Q: What does r²SCAN give for Pt8CoFe2 (C2/m, No. 12)?
A: The density of states within about 0.4 eV of the Fermi level is 0.641 states/eV per atom, the spin polarisation near the Fermi level is -18.06 % and the largest spin moment on one atom is 3.378 μB.

Task: estimate the optB88-vdW result for CuCo2Hf4 (R-3m, No. 166) (+2.4% uniaxial strain along [0001]).
Answer: computed band gap 0.0 eV